DFT results

- freestanding (001)-oriented ZrO₂ thin film 12 cation layers thick, cut from the ferroelectric orthorhombic Pca2_1 phase, polar along c, F⁻ addition (positive face) paired with O-to-F exchange (negative face), 1 of each per cell, in-plane area 27 Å²: r2SCAN+rVV10 (remark: not checked against measurements) effective coordination number in cation layer 7, counted from the positively polarized surface 6.8, effective coordination number in cation layer 8, counted from the positively polarized surface 6.8, effective coordination number in cation layer 9, counted from the positively polarized surface 6.8, effective coordination number in cation layer 10, counted from the positively polarized surface 6.8, effective coordination number in cation layer 11, counted from the positively polarized surface 6.6, effective coordination number in cation layer 12, counted from the positively polarized surface 5.7
- freestanding Hf₀.₅Zr₀.₅O₂ membrane with (111) faces and 8 cation layers, derived from the monoclinic P21/c polymorph, hafnium and zirconium occupying alternate planes, 4 H₂O added to each face of the 49 Å² cell: r2SCAN+rVV10 (remark: not checked against measurements; sensitive to the arrangement of H) cation layer 7 effective coordination number (layers numbered from the higher-vacuum-level side) 6.7, cation layer 8 effective coordination number (layers numbered from the higher-vacuum-level side) 6.7
- freestanding (101)-oriented HfO₂ thin film 8 cation layers thick, cut from the ferroelectric orthorhombic Pca2_1 phase, polar axis ∥ c, surface O-to-F exchange (2 F per O) at a coverage of 3 exchanged O per 36 Å² on each face: r2SCAN+rVV10 (remark: not checked against measurements; it may have no barrier to the lower form; only metastable) effective coordination number in cation layer 7, counted from the positively polarized surface 6.6, effective coordination number in cation layer 8, counted from the positively polarized surface 5.8